trigonal tellurium by LDA => bulk modulus 51 GPa; vs experiment: bulk modulus 23 GPa (298 K, isothermal)
TaWAl6 (space group P4/mmm) by EAM (force field) => bulk modulus 114 GPa